Relaxed structures from a DFT study of these cases:
- C on O's site with added H near the interface of amorphous Al2O3 on amorphous InGa3Zn2O8
- C on O's site near the interface of amorphous Al2O3 on amorphous InGa3Zn2O8

They can include metastable forms and reference structures, such as a clean host or a free molecule. Learned potentials proposed many of the starting structures, and made any amorphous part.

A periodic cell (Al52CGa30HIn10O157Zn20, charge +1), relaxed in r2SCAN:
271
Lattice="11 0 0 0 11 0 0 0 25.3497" pbc="T T T"
Ga 8.339 3.902 0.229
O 7.841 9.371 0.228
O 0.264 9.899 0.293
In 2.502 3.9 0.432
Zn 7.527 0.322 0.713
Zn 3.582 0.667 0.685
O 5.581 7.194 0.721
Ga 9.564 9.092 0.924
Ga 5.525 5.238 0.968
Ga 3.43 7.343 1.012
O 8.924 5.464 1.147
O 5.777 3.195 1.213
O 3.667 5.465 1.168
In 10.957 6.19 1.23
O 1.499 7.719 1.199
O 8.955 2.819 1.613
O 2.966 2.285 1.676
Zn 10.906 2.869 1.689
O 3.272 10.088 1.731
O 0.331 0.987 1.78
Zn 1.419 9.697 1.909
O 8.96 10.556 2.134
O 6.249 0.362 2.194
O 0.748 4.474 2.326
O 9.846 7.796 2.323
Ga 6.021 2.106 2.63
Zn 8.273 6.405 2.741
O 5.99 5.518 2.811
O 3.917 7.811 2.806
O 7.243 7.992 3.133
Ga 10.25 0.384 3.175
Zn 8.682 3.671 3.276
Ga 5.605 7.289 3.381
Ga 2.8 2.016 3.459
Ga 3.838 9.857 3.451
In 7.268 10.015 3.461
O 0.352 9.836 3.609
O 4.624 2.558 3.868
Zn 4.743 4.589 3.905
O 0.929 6.734 3.903
O 7.251 2.472 3.969
Ga 10.682 8.077 3.956
O 2.861 0.347 4.132
Ga 1.235 4.826 4.07
O 9.973 1.881 4.302
O 8.73 5.25 4.287
Zn 2.774 7.148 4.349
O 5.406 9.752 4.394
O 1.726 2.956 4.577
O 3.079 5.22 4.677
O 8.652 10.703 4.904
O 2.948 8.919 5.072
Zn 1.591 10.349 5.117
Ga 8.283 1.539 5.243
O 5.168 7.219 5.221
Ga 5.485 2.462 5.556
O 5.893 4.282 5.627
O 10.019 8.015 5.646
Zn 10.707 2.91 5.849
O 0.492 4.715 5.823
Ga 4.631 8.877 5.989
O 6.63 1.144 6.121
In 7.819 4.999 6.166
O 8.716 2.906 6.544
In 2.435 3.901 6.51
Zn 4.81 5.844 6.464
Zn 10.735 6.345 6.577
O 4.04 2.473 6.731
In 9.089 9.588 6.658
O 0.548 10.338 6.686
O 4.552 10.47 7.013
O 7.069 9.166 7.189
O 0.964 2.482 7.426
Ga 6.332 10.838 7.449
O 9.162 5.771 7.491
O 1.27 7.088 7.528
Zn 1.552 0.617 7.729
O 6.327 5.928 7.732
O 3.581 5.133 7.76
O 4.22 8.064 7.824
Ga 0.85 8.801 7.763
O 8.79 0.289 8.01
Ga 4.438 1.969 8.442
In 8.039 2.278 8.542
O 10.106 8.98 8.512
O 6.137 1.26 8.717
Zn 2.852 6.731 8.719
Ga 3.873 9.819 8.688
In 6.177 7.844 8.756
O 3.155 0.781 8.892
O 2.034 9.577 8.888
Ga 5.474 4.857 9.062
Ga 0.385 2.751 9.185
Zn 8.813 5.148 9.242
O 7.147 4.043 9.484
O 9.676 3.246 9.555
O 5.541 9.79 9.59
O 0.255 0.891 9.68
O 4.482 3.336 9.673
Ga 9.636 10.873 9.652
O 1.585 3.974 9.871
Ga 9.529 7.971 9.944
O 4.847 6.349 10.004
O 7.783 7.461 9.971
Zn 1.929 0.073 10.358
O 8.274 0.967 10.51
O 9.97 6.268 10.484
Zn 6.336 0.297 10.596
O 2.053 6.972 10.621
Ga 3.065 3.366 10.845
O 9.876 9.52 10.995
In 0.72 5.435 11.213
H 7.399 4.162 11.334
O 3.057 9.828 11.287
O 2.474 1.744 11.509
In 9.316 2.374 11.688
Zn 7.945 6.484 11.705
Ga 4.457 6.388 11.805
Ga 2.227 8.332 11.892
O 8.034 4.421 12.047
O 5.409 1.118 12.102
O 10.893 3.631 12.1
O 3.534 4.694 12.059
O 6.141 6.843 12.435
Zn 3.817 0.137 12.514
O 10.432 0.933 12.838
Ga 1.2 1.44 12.851
O 8.567 7.924 12.927
Ga 9.923 9.207 12.854
O 3.522 7.508 12.985
O 0.677 8.394 13.006
O 0.696 5.691 13.32
O 2.136 0.009 13.533
Ga 6.203 1.931 13.543
O 8.124 2.056 13.527
Ga 6.8 8.247 13.517
O 6.593 10.022 13.739
Zn 4.104 4.127 13.779
Al 0.213 4.085 13.855
Al 7.956 4.104 13.863
O 1.406 2.782 14.015
C 6.012 3.808 14.227
Al 0.749 7.13 14.287
O 9.713 10.029 14.489
Ga 9.487 0.929 14.611
O 9.588 3.967 14.561
O 7.735 5.756 14.631
Al 3.771 7.523 14.849
O 5.793 7.582 15.006
O 5.452 1.184 15.128
O 4.168 5.741 15.063
O 3.463 9.306 15.148
Al 5.969 5.729 15.208
Al 2.123 10.482 15.194
O 2.107 6.879 15.318
Al 6.517 10.752 15.312
O 10.399 7.357 15.359
O 3.252 3.454 15.567
Al 8.869 6.556 15.733
Al 1.537 2.541 15.818
O 0.825 4.314 15.826
O 8.072 0.402 15.895
O 10.608 1.902 15.886
O 5.97 3.868 15.932
Al 2.552 5.181 15.872
O 2.417 1.004 16.046
Al 9.989 9.033 16.013
O 0.744 9.713 16.047
Al 4.692 2.532 16.073
O 8.275 8.204 16.135
Al 9.909 3.579 16.372
O 5.826 9.723 16.529
Al 6.554 8.062 16.716
Al 4.152 9.362 16.802
O 8.172 2.89 16.936
O 9.084 5.193 16.872
O 6.647 6.166 16.998
O 4.163 7.652 17.062
Al 7.397 4.465 17.233
Al 8.027 1.226 17.469
O 2.643 5.313 17.62
O 2.973 10.233 17.648
O 4.415 2.009 17.687
O 1.632 2.59 17.774
Al 1.232 9.64 17.776
Al 2.774 1.061 17.944
O 10.267 9.13 18.069
O 10.41 3.48 18.187
Al 2.957 6.981 18.16
O 1.493 7.971 18.235
O 6.61 0.583 18.311
Al 1.298 4.345 18.383
O 6.851 8.387 18.449
O 9.441 0.829 18.465
Al 0.006 1.813 18.528
O 0.988 0.231 18.578
O 0.214 5.732 18.592
Al 9.554 5.047 18.936
Al 10.84 7.436 18.946
O 7.576 4.78 18.993
Al 7.326 6.741 18.957
O 9.076 6.851 19.049
Al 5.245 1.541 19.22
Al 6.451 9.989 19.336
Al 9.542 10.258 19.323
O 4.783 9.336 19.619
O 3.498 0.95 19.67
O 3.537 6.784 19.794
O 6.074 2.883 20.145
O 1.965 4.241 20.095
O 6.022 6.384 20.102
O 0.55 1.908 20.243
O 8.038 10.02 20.164
Al 1.061 0.16 20.48
O 5.798 0.426 20.615
Al 6.19 4.658 20.558
Al 4.98 7.81 20.624
O 2.184 9.756 20.585
O 9.845 4.705 20.666
O 0.257 7.51 20.669
Al 3.877 10.473 20.676
O 10.51 10.335 20.761
Al 3.015 5.492 20.851
Al 1.371 3.027 21.267
O 4.435 4.569 21.4
Al 6.658 1.77 21.505
Al 0.104 5.839 21.536
Al 1.803 8.161 21.535
O 6.332 8.569 21.569
O 1.861 6.256 21.936
O 3.667 8.206 21.879
Al 7.682 9.564 21.857
O 8.336 2.336 21.977
O 7.256 4.862 22.035
Al 8.947 4.2 22.146
O 1.072 0.409 22.274
O 2.744 2.44 22.273
O 0.459 3.978 22.399
O 3.989 10.933 22.486
Al 10.693 10.181 22.591
Al 4.196 3.366 22.679
O 9.164 9.06 22.706
O 7.179 0.107 22.821
O 9.838 6.038 22.764
O 5.69 2.433 22.851
O 0.89 8.838 23.038
Al 2.547 0.809 23.054
Al 6.636 5.764 23.443
O 5.06 6.386 23.413
Al 8.526 1.365 23.474
Al 9.302 7.478 23.548
Al 4.271 7.908 23.482
Al 5.448 10.81 23.529
O 10.016 0.47 23.888
O 9.303 3.761 23.95
O 7.634 7.113 24.043
Al 0.068 3.963 24.081
O 5.451 9.142 24.127
O 4.091 3.479 24.436
O 2.948 8.02 24.644
O 2.136 0.542 24.71
Al 5.745 2.594 24.78
O 6.672 4.582 24.83
Al 1.121 8.396 24.786
O 5.165 0.857 24.918
O 7.566 1.913 24.871
O 0.955 5.165 24.999
O 10.325 7.71 24.986
O 0.543 2.593 25.094
Al 6.632 8.197 25.066
Al 0.428 0.75 25.249

A periodic cell (Al52CGa30HIn10O157Zn20, charge +2, net moment 1 μB), relaxed in r2SCAN:
271
Lattice="11 0 0 0 11 0 0 0 25.3497" pbc="T T T"
Ga 8.346 3.894 0.231
O 7.853 9.383 0.225
O 0.27 9.91 0.291
In 2.512 3.905 0.421
Zn 7.53 0.331 0.706
Zn 3.602 0.681 0.68
O 5.602 7.196 0.728
Ga 9.571 9.101 0.924
Ga 5.537 5.24 0.955
Ga 3.422 7.336 1.008
O 5.789 3.203 1.208
O 3.677 5.465 1.172
O 8.923 5.46 1.159
In 10.955 6.195 1.24
O 1.5 7.725 1.208
O 8.96 2.823 1.629
O 2.978 2.297 1.672
Zn 10.908 2.881 1.69
O 3.269 10.119 1.74
O 0.352 1 1.769
Zn 1.424 9.698 1.906
O 8.956 10.561 2.138
O 6.245 0.365 2.185
O 0.745 4.481 2.338
O 9.838 7.8 2.325
Ga 6.011 2.107 2.62
Zn 8.274 6.417 2.749
O 5.992 5.511 2.804
O 3.911 7.825 2.783
Ga 10.264 0.393 3.14
O 7.234 8.001 3.132
Zn 8.65 3.706 3.266
Ga 5.598 7.285 3.333
Ga 2.782 2.015 3.446
Ga 3.828 9.887 3.455
In 7.252 10.019 3.457
O 0.337 9.836 3.597
O 4.609 2.559 3.857
Zn 4.717 4.589 3.866
O 0.903 6.73 3.919
O 7.232 2.481 3.967
Ga 10.663 8.084 3.962
Ga 1.221 4.828 4.082
O 2.835 0.361 4.151
O 9.977 1.85 4.289
O 8.709 5.262 4.311
Zn 2.757 7.15 4.295
O 5.387 9.799 4.416
O 1.716 2.953 4.579
O 3.072 5.221 4.686
O 8.588 10.698 4.939
O 2.907 8.92 5.037
Zn 1.553 10.347 5.105
Ga 8.284 1.544 5.211
O 5.133 7.237 5.169
Ga 5.469 2.484 5.538
O 5.861 4.295 5.618
O 10.004 8.021 5.658
Zn 10.695 2.897 5.827
O 0.49 4.696 5.841
Ga 4.571 8.86 5.96
O 6.632 1.204 6.159
In 7.778 5.009 6.187
Zn 4.751 5.861 6.391
O 8.736 2.897 6.51
In 2.424 3.859 6.499
Zn 10.693 6.322 6.557
O 4.029 2.44 6.728
In 9.062 9.589 6.673
O 0.508 10.317 6.68
O 4.483 10.445 7.005
O 7.037 9.175 7.206
O 0.93 2.437 7.436
Ga 6.263 10.823 7.35
O 9.134 5.778 7.513
O 1.227 7.057 7.519
Zn 1.56 0.581 7.68
O 6.263 6.002 7.664
Ga 0.796 8.768 7.744
O 3.588 5.099 7.755
O 4.138 8.033 7.786
O 8.815 0.275 8.06
Ga 4.423 1.897 8.43
In 7.975 2.21 8.451
O 10.066 8.942 8.531
O 6.094 1.135 8.724
Zn 2.797 6.704 8.692
In 6.107 7.831 8.738
Ga 3.807 9.767 8.675
O 3.101 0.754 8.893
Ga 5.36 4.835 8.907
O 1.969 9.561 8.871
O 7.048 3.976 9.133
Ga 0.292 2.683 9.165
Zn 8.705 5.066 9.211
O 9.584 3.188 9.583
O 4.424 3.287 9.631
O 5.403 9.663 9.652
Ga 9.583 10.824 9.717
O 0.167 0.88 9.803
O 1.454 3.916 9.916
Ga 9.456 7.915 9.924
O 4.808 6.269 10.004
O 7.694 7.506 9.992
Zn 1.864 0.036 10.344
Zn 6.29 0.151 10.543
O 9.794 6.196 10.545
O 8.207 0.88 10.604
O 1.923 6.91 10.567
Ga 2.998 3.306 10.763
O 9.818 9.435 11.037
In 0.597 5.405 11.205
O 2.934 9.76 11.286
H 5.816 4.046 11.45
O 2.42 1.715 11.508
In 9.271 2.338 11.655
Zn 7.841 6.458 11.662
Ga 4.474 6.305 11.811
Ga 2.155 8.235 11.845
O 3.546 4.585 12.023
O 5.335 0.912 12.051
O 10.645 3.75 12.23
O 7.718 4.353 12.226
C 6.44 3.779 12.29
O 6.106 6.865 12.456
Zn 3.771 10.972 12.522
O 10.401 1.02 12.912
Ga 1.195 1.389 12.868
O 3.486 7.443 12.929
Ga 9.879 9.071 12.883
O 8.539 7.778 13.032
O 0.641 8.299 13.009
Ga 6.236 2.001 13.194
O 0.918 5.634 13.315
O 2.092 10.961 13.55
Ga 6.78 8.232 13.562
O 8.126 2.213 13.699
Zn 3.352 3.946 13.73
O 6.626 10.025 13.736
O 1.525 2.83 13.945
Al 0.267 4.119 13.917
Al 8.148 4.043 13.968
Al 0.797 7.069 14.308
O 9.746 9.988 14.484
Ga 9.535 0.892 14.663
O 9.695 4.181 14.708
O 7.517 5.498 14.777
Al 3.802 7.496 14.758
O 5.61 1.506 14.939
O 4.208 5.664 14.941
O 5.8 7.582 15.079
O 3.498 9.279 15.091
Al 2.128 10.433 15.213
Al 6.518 10.899 15.232
O 2.171 6.89 15.345
O 10.398 7.239 15.337
O 3.337 3.424 15.569
Al 5.877 5.773 15.593
Al 8.826 6.461 15.725
O 10.649 1.979 15.83
Al 1.567 2.543 15.848
O 0.966 4.332 15.797
O 8.1 0.419 15.887
Al 2.617 5.217 15.928
O 2.363 0.979 16.024
Al 10.027 8.95 15.994
O 0.76 9.633 16.039
Al 4.861 2.68 16.139
O 8.321 8.171 16.073
O 5.91 4.09 16.367
O 5.833 9.833 16.45
Al 9.889 3.581 16.467
Al 6.651 8.209 16.73
Al 4.188 9.34 16.753
O 8.194 2.885 16.943
O 9.067 5.192 16.963
O 6.751 6.337 17.149
O 4.211 7.642 17.089
Al 7.385 4.444 17.36
Al 8.063 1.216 17.485
O 4.452 1.912 17.622
O 2.984 10.205 17.575
O 2.708 5.323 17.662
O 1.677 2.604 17.771
Al 1.243 9.624 17.78
Al 2.805 1.029 17.912
O 10.297 9.12 18.072
O 10.45 3.474 18.213
Al 3.002 7.007 18.203
O 6.653 0.608 18.33
O 1.523 7.967 18.255
O 9.499 0.822 18.442
Al 1.339 4.359 18.42
O 6.954 8.537 18.448
O 1.036 0.232 18.565
Al 0.058 1.812 18.556
O 0.232 5.735 18.576
Al 7.353 6.839 18.943
Al 9.568 5.082 18.98
Al 10.874 7.436 18.971
O 7.614 4.784 19.083
O 9.104 6.884 19.092
Al 5.26 1.55 19.209
Al 9.573 10.256 19.33
Al 6.486 10.045 19.412
O 3.52 0.943 19.643
O 4.812 9.353 19.618
O 3.561 6.809 19.834
O 6.072 2.906 20.128
O 1.993 4.264 20.12
O 6.058 6.443 20.087
O 8.086 10.104 20.214
O 0.601 1.911 20.252
Al 1.109 0.159 20.483
Al 6.238 4.7 20.54
O 5.815 0.452 20.62
Al 5.007 7.843 20.645
O 2.22 9.755 20.579
O 9.899 4.712 20.688
O 0.308 7.493 20.687
Al 3.903 10.481 20.679
O 10.564 10.326 20.752
Al 3.051 5.511 20.887
Al 1.405 3.035 21.285
O 4.479 4.596 21.404
Al 6.676 1.806 21.496
O 6.369 8.63 21.548
Al 0.154 5.836 21.578
Al 1.839 8.169 21.552
O 3.7 8.24 21.897
Al 7.725 9.601 21.888
O 8.354 2.36 21.967
O 7.282 4.891 22.033
O 1.908 6.27 21.983
Al 8.963 4.222 22.152
O 1.111 0.417 22.272
O 2.786 2.448 22.267
O 0.51 3.995 22.42
O 4.019 10.948 22.484
Al 10.727 10.194 22.592
Al 4.229 3.387 22.675
O 9.203 9.072 22.715
O 7.206 0.128 22.84
O 5.719 2.455 22.85
O 9.867 6.038 22.785
O 0.917 8.85 23.044
Al 2.581 0.822 23.058
Al 6.654 5.778 23.445
O 5.082 6.409 23.413
Al 8.552 1.398 23.473
Al 4.285 7.925 23.502
Al 5.476 10.821 23.53
Al 9.323 7.486 23.553
O 10.044 0.495 23.876
O 9.32 3.755 23.949
O 7.652 7.127 24.039
Al 0.082 3.979 24.092
O 5.469 9.154 24.133
O 4.11 3.496 24.432
O 2.156 0.556 24.709
O 2.956 8.028 24.654
Al 5.764 2.609 24.775
O 6.687 4.588 24.824
Al 1.126 8.403 24.792
O 5.184 0.873 24.915
O 7.587 1.933 24.876
O 0.964 5.181 25.012
O 10.336 7.717 24.995
O 0.563 2.609 25.099
Al 6.648 8.204 25.069
Al 0.448 0.763 25.242

A periodic cell (Al52CGa30HIn10O157Zn20, charge +2, net moment 1 μB), relaxed in r2SCAN:
271
Lattice="11 0 0 0 11 0 0 0 25.3497" pbc="T T T"
O 7.863 9.389 0.212
Ga 8.312 3.93 0.289
O 0.276 9.916 0.293
In 2.506 3.902 0.437
O 5.55 7.17 0.595
Zn 7.551 0.339 0.679
Zn 3.603 0.671 0.704
Ga 9.576 9.104 0.939
Ga 5.521 5.244 0.969
Ga 3.42 7.339 1.021
O 8.928 5.501 1.116
O 5.82 3.232 1.203
O 3.663 5.466 1.172
O 1.506 7.736 1.207
In 10.978 6.201 1.267
O 8.984 2.847 1.63
O 3.003 2.293 1.673
Zn 10.926 2.877 1.725
O 3.283 10.082 1.722
O 0.362 0.999 1.791
Zn 1.428 9.704 1.923
O 8.973 10.573 2.124
O 6.262 0.371 2.16
O 0.785 4.476 2.324
O 9.847 7.801 2.329
Ga 6.027 2.111 2.616
O 5.993 5.543 2.794
Zn 8.274 6.406 2.757
O 3.934 7.808 2.785
O 7.226 8.019 3.019
Ga 10.264 0.384 3.175
Zn 8.702 3.658 3.322
Ga 5.616 7.308 3.388
Ga 3.844 9.858 3.447
In 7.272 10.028 3.447
Ga 2.812 2.013 3.453
O 0.352 9.832 3.605
O 7.259 2.458 3.947
O 4.632 2.553 3.855
Zn 4.755 4.59 3.894
O 0.916 6.718 3.87
Ga 10.678 8.073 3.972
O 2.858 0.342 4.121
Ga 1.254 4.814 4.084
O 9.976 1.883 4.278
O 8.7 5.257 4.3
Zn 2.76 7.141 4.311
O 5.414 9.744 4.385
O 1.745 2.952 4.573
O 3.093 5.227 4.684
O 8.647 10.69 4.913
O 2.943 8.909 5.031
Zn 1.591 10.343 5.115
Ga 8.278 1.525 5.222
O 5.184 7.219 5.199
Ga 5.459 2.454 5.559
O 5.872 4.264 5.613
O 10.008 8.002 5.652
O 0.498 4.69 5.827
Zn 10.671 2.906 5.864
Ga 4.606 8.846 5.979
O 6.619 1.143 6.11
In 7.779 4.997 6.2
Zn 4.761 5.842 6.414
O 8.719 2.87 6.513
In 2.412 3.848 6.533
Zn 10.711 6.312 6.594
O 4.023 2.429 6.742
In 9.09 9.581 6.687
O 0.524 10.306 6.667
O 4.512 10.437 6.996
O 7.059 9.153 7.19
O 0.916 2.421 7.42
Ga 6.293 10.807 7.381
O 9.154 5.728 7.495
O 1.296 7.055 7.455
Zn 1.545 0.572 7.701
O 6.286 5.974 7.657
Ga 0.818 8.749 7.734
O 3.604 5.076 7.76
O 4.189 8.021 7.781
O 8.789 0.256 8.077
Ga 4.422 1.902 8.454
In 7.992 2.225 8.492
O 10.097 8.905 8.5
O 6.099 1.15 8.708
Zn 2.837 6.704 8.679
Ga 3.838 9.758 8.668
In 6.166 7.801 8.752
O 3.115 0.733 8.893
Ga 5.407 4.813 8.941
O 2.001 9.535 8.854
Ga 0.305 2.694 9.173
O 7.085 3.987 9.175
Zn 8.74 5.133 9.262
O 9.608 3.217 9.56
O 5.463 9.657 9.616
O 4.462 3.277 9.677
O 0.181 0.87 9.756
O 1.534 3.927 9.777
Ga 9.551 10.893 9.768
Ga 9.524 7.902 9.925
O 4.844 6.274 9.974
O 7.786 7.339 9.96
Zn 1.842 0.013 10.322
O 10.066 6.22 10.371
Zn 6.3 0.162 10.543
O 8.188 0.976 10.587
O 2.076 6.918 10.591
Ga 2.993 3.312 10.762
O 9.787 9.463 11.022
In 0.743 5.366 11.179
O 2.921 9.779 11.286
O 2.399 1.723 11.492
In 9.117 2.585 11.662
Ga 4.382 6.378 11.746
Zn 7.819 6.376 11.699
H 5.87 4.131 11.879
Ga 2.136 8.271 11.863
O 5.273 0.826 12.03
O 3.283 4.716 11.983
O 0.014 3.466 12.105
O 8.263 4.552 12.127
O 6.043 6.921 12.394
Zn 3.574 0.135 12.486
Ga 1.003 1.585 12.754
C 5.498 3.742 12.825
Ga 9.843 9.08 12.87
O 10.195 1.12 12.957
O 3.448 7.465 12.958
O 8.5 7.811 13.002
O 0.613 8.31 13.004
Ga 6.046 1.899 13.259
O 0.7 5.639 13.295
O 1.868 0.058 13.48
Ga 6.733 8.258 13.504
O 7.816 2.38 13.559
Zn 3.755 4.091 13.748
O 6.658 10.047 13.745
Al 8.125 4.159 13.815
Al 0.267 4.051 13.858
O 1.499 2.786 14.037
Al 0.726 7.057 14.286
O 9.791 9.954 14.503
O 9.675 3.987 14.621
Ga 9.623 0.826 14.724
O 7.528 5.554 14.753
Al 3.745 7.503 14.77
O 5.538 1.424 15.033
O 4.189 5.696 14.987
O 5.779 7.603 15.058
O 3.401 9.31 15.054
Al 2.03 10.478 15.107
Al 6.525 10.899 15.242
O 2.112 6.842 15.306
O 10.373 7.247 15.368
O 3.324 3.445 15.577
Al 5.883 5.785 15.564
Al 8.785 6.507 15.737
Al 1.595 2.505 15.843
O 8.118 0.439 15.861
O 0.894 4.293 15.879
Al 2.56 5.176 15.912
O 2.406 0.929 16.047
O 10.673 1.884 15.954
Al 10.032 8.945 16.021
O 8.305 8.213 16.093
O 0.765 9.649 16.069
Al 4.838 2.682 16.159
O 5.917 4.09 16.334
Al 9.934 3.574 16.411
O 5.801 9.84 16.443
Al 6.616 8.223 16.691
Al 4.136 9.382 16.674
O 9.069 5.182 16.91
O 8.222 2.878 16.958
O 4.152 7.678 17.039
O 6.745 6.352 17.121
Al 7.397 4.417 17.312
Al 8.084 1.222 17.468
O 2.684 5.319 17.648
O 4.451 1.959 17.674
O 3.054 10.192 17.698
O 1.688 2.573 17.777
Al 1.289 9.631 17.786
Al 2.824 1.028 17.934
O 10.283 9.111 18.089
O 10.459 3.482 18.203
Al 2.979 6.998 18.166
O 6.658 0.612 18.297
O 1.517 7.971 18.271
Al 1.295 4.342 18.367
O 6.906 8.541 18.418
O 9.476 0.796 18.473
Al 0.049 1.795 18.506
O 1.032 0.216 18.572
O 0.223 5.753 18.563
Al 9.56 5.087 18.921
Al 7.326 6.833 18.895
O 7.592 4.788 19.041
O 9.077 6.886 19.046
Al 10.851 7.447 18.953
Al 5.271 1.578 19.236
Al 6.493 10.082 19.323
Al 9.553 10.229 19.346
O 3.528 0.945 19.679
O 3.55 6.777 19.809
O 4.91 9.292 19.805
O 1.948 4.24 20.091
O 6.073 6.441 20.101
O 0.566 1.896 20.23
O 6.117 2.883 20.173
O 8.041 10.007 20.227
Al 1.084 0.157 20.473
Al 6.264 4.674 20.524
O 5.825 0.439 20.585
O 9.885 4.758 20.644
O 2.213 9.757 20.585
O 0.257 7.516 20.688
Al 4.919 7.71 20.69
Al 3.898 10.493 20.711
Al 3.01 5.464 20.843
O 10.528 10.338 20.779
Al 1.368 3.018 21.262
O 4.459 4.581 21.368
Al 0.121 5.85 21.538
Al 6.714 1.736 21.562
Al 1.798 8.177 21.553
O 6.338 8.578 21.657
O 1.872 6.248 21.937
O 3.647 8.226 21.911
Al 7.734 9.679 21.942
O 8.394 2.382 21.962
O 7.31 4.89 22.019
Al 8.995 4.236 22.103
O 1.103 0.429 22.266
O 2.756 2.471 22.274
O 0.427 3.95 22.396
O 4.004 10.963 22.496
Al 10.719 10.234 22.62
Al 4.225 3.388 22.659
O 7.1 0.145 22.778
O 9.856 6 22.807
O 9.192 9.101 22.752
O 5.715 2.463 22.856
O 0.895 8.859 23.049
Al 2.565 0.844 23.063
O 5.154 6.497 23.186
Al 6.685 5.787 23.417
Al 4.271 7.945 23.511
Al 5.457 10.862 23.546
Al 8.789 1.773 23.595
Al 9.343 7.489 23.559
O 10.081 0.578 23.916
O 9.329 3.625 23.957
O 7.656 7.158 24.002
Al 0.104 3.984 24.094
O 5.478 9.17 24.105
O 4.115 3.541 24.419
O 2.948 8.008 24.649
O 2.164 0.558 24.714
Al 5.758 2.627 24.769
O 6.688 4.624 24.803
Al 1.122 8.409 24.802
O 5.17 0.899 24.93
O 7.579 1.964 24.885
O 0.961 5.202 24.998
O 10.345 7.718 24.998
O 0.6 2.628 25.116
Al 6.657 8.22 25.061
Al 0.473 0.771 25.279
